First-principles data

We ran hybrid DFT (HSE06) on CsAs2Te4 [P-1] and found that its calculated band gap is 1.4 eV. When GeVO<sub>4</sub> [Cmmm, #65] is calculated with r2SCAN+U, the calculated band gap is 1.4 eV. When NdBi<sub>2</sub>O<sub>4</sub>Cl [P4/mmm, #123] is calculated with hybrid DFT (HSE06) (remark: 4f levels left out), the calculated band gap is 2.3 eV. We ran hybrid DFT (HSE06) on the barium zinc nitride Ba<sub>2</sub>ZnN<sub>2</sub> [I4/mmm, #139] and found that its calculated band gap is 1.3 eV. We ran optB86b-vdW on OsPt4 [R-3m] and found that its calculated band gap is 0.0 eV. When the barium magnesium oxide BaMgO<sub>2</sub> [P3<sub>1</sub>21, #152] is calculated with hybrid DFT (HSE06), the calculated band gap is 4.8 eV. When NaY(SeO<sub>3</sub>)<sub>2</sub> [R3, #146] is calculated with hybrid DFT (HSE06), the calculated band gap is 5.1 eV. When Cs6VF12 [R-3] is calculated with hybrid DFT (HSE06), the calculated band gap is 0.0 eV. When ErFe4B [P6/mmm] is calculated with DFT (r2SCAN) (remark: 4f levels left out), the calculated band gap is 0.0 eV. We ran hybrid DFT (HSE06) on the calcium thorium niobium oxide CaThNb<sub>2</sub>O<sub>8</sub> [C2, #5] and found that its calculated band gap is 5.4 eV. When melilite-type Sr<sub>2</sub>MgGe<sub>2</sub>O<sub>7</sub> is calculated with hybrid DFT (HSE06), the calculated band gap is 5.5 eV. We ran hybrid DFT (HSE06) on the zinc beryllium telluride Zn<sub>3</sub>BeTe<sub>4</sub> [P-43m, #215] and found that its calculated band gap is 2.8 eV.